Computed values

FeZr3Sc3Te2 (No. 189) was studied in r2SCAN, where its abs(CQ) for Zr equals 21.9 MHz, its highest ν_NQR(Zr) equals 6.46 MHz, its principal component of the electric field gradient at the iron site equals 1.40 ×10²¹ V/m², its Fe quadrupolar asymmetry parameter ηQ equals 0.00, its principal component of the electric field gradient at the tellurium site equals -9.34 ×10²¹ V/m² and its Te quadrupolar asymmetry parameter ηQ equals 0.00.

Within r2SCAN, CdNa2SiO4 (No. 82) is found to have an abs(CQ) for O of 3.36 MHz and a highest ν_NQR(O) of 0.941 MHz.

C2H3Cl3GaN (No. 62) was studied in r²SCAN+rVV10, where its abs(CQ) for N equals 1.39 MHz and its highest ν_NQR(N) equals 1.04 MHz.

Cr2TiO4 (I41/amd) was studied in r²SCAN+U, where its abs(CQ) for Ti equals 4.44 MHz, its highest ν_NQR(Ti) equals 0.934 MHz, its principal component of the electric field gradient at the oxygen site equals -2.42 ×10²¹ V/m², its O quadrupolar asymmetry parameter ηQ equals 0.78, its abs(CQ) for O equals 1.50 MHz and its highest ν_NQR(O) equals 0.411 MHz.

Within r²SCAN+U+rVV10, Rb2NiAuBr6 (I4/mmm) is found to have an abs(CQ) for Ni of 36.5 MHz and a highest ν_NQR(Ni) of 18.2 MHz.

Zn2PdCa8 (No. 12) was studied in r2SCAN, where its abs(CQ) for Zn equals 7.65 MHz and its highest ν_NQR(Zn) equals 2.20 MHz.

InSbSeS2 (No. 11) was studied in r²SCAN+rVV10, where its abs(CQ) for Sb equals 263 MHz, its highest ν_NQR(Sb) equals 70.4 MHz, its principal component of the electric field gradient at the selenium site equals -25.0 ×10²¹ V/m² and its Se quadrupolar asymmetry parameter ηQ equals 0.38.

CoY4Se2S (No. 10) was studied in r2SCAN, where its abs(CQ) for S equals 2.40 MHz and its highest ν_NQR(S) equals 1.38 MHz.

VCoAsO6 (No. 163) was studied in r²SCAN+U, where its abs(CQ) for V equals 3.37 MHz, its highest ν_NQR(V) equals 0.723 MHz, its principal component of the electric field gradient at the arsenic site equals 0.28 ×10²¹ V/m², its As quadrupolar asymmetry parameter ηQ equals 0.00, its abs(CQ) for As equals 2.10 MHz and its highest ν_NQR(As) equals 1.05 MHz.

Within r²SCAN+rVV10, BiHgSb (No. 107) is found to have an abs(CQ) for Sb of 106 MHz and a highest ν_NQR(Sb) of 31.9 MHz.

rubidium hydrogen sulphate (No. 14) was studied in r2SCAN, where its abs(CQ) for H equals 0.174 MHz, its highest ν_NQR(H) equals 0.137 MHz, its principal component of the electric field gradient at the sulfur site equals 5.51 ×10²¹ V/m², its S quadrupolar asymmetry parameter ηQ equals 0.27, its abs(CQ) for S equals 9.25 MHz and its highest ν_NQR(S) equals 4.68 MHz.

Within r2SCAN, MoTaHf (No. 107) is found to have an abs(CQ) for Ta of 855 MHz, a highest ν_NQR(Ta) of 183 MHz, a principal component of the electric field gradient at the molybdenum site of 4.19 ×10²¹ V/m², a Mo quadrupolar asymmetry parameter ηQ of 0.00, an abs(CQ) for Mo of 2.23 MHz and a highest ν_NQR(Mo) of 0.669 MHz.

ZnRh5Ti2B2 (No. 127) was studied in r2SCAN, where its abs(CQ) for Zn equals 4.46 MHz, its highest ν_NQR(Zn) equals 1.34 MHz, its principal component of the electric field gradient at the boron site equals -0.37 ×10²¹ V/m², its B quadrupolar asymmetry parameter ηQ equals 0.97, its abs(CQ) for B equals 0.364 MHz and its highest ν_NQR(B) equals 0.208 MHz.

Within r2SCAN, strontium nitride hydride (No. 166) is found to have an abs(CQ) for N of 0.648 MHz, a highest ν_NQR(N) of 0.486 MHz, a principal component of the electric field gradient at the hydrogen site of 0.026 ×10²¹ V/m², a H quadrupolar asymmetry parameter ηQ of 0.00, an abs(CQ) for H of 0.0018 MHz and a highest ν_NQR(H) of 0.0013 MHz.

SnRhNiLaAs (No. 129) was studied in r2SCAN, where its abs(CQ) for Ni equals 4.37 MHz, its highest ν_NQR(Ni) equals 2.18 MHz, its principal component of the electric field gradient at the rhodium site equals -2.35 ×10²¹ V/m², its Rh quadrupolar asymmetry parameter ηQ equals 0.00, its principal component of the electric field gradient at the tin site equals -10.2 ×10²¹ V/m² and its Sn quadrupolar asymmetry parameter ηQ equals 0.00.

Within r2SCAN, Sn2In3RhY3 (No. 189) is found to have an abs(CQ) for In of 281 MHz, a highest ν_NQR(In) of 46.9 MHz, a principal component of the electric field gradient at the tin site of -15.0 ×10²¹ V/m² and a Sn quadrupolar asymmetry parameter ηQ of 0.00.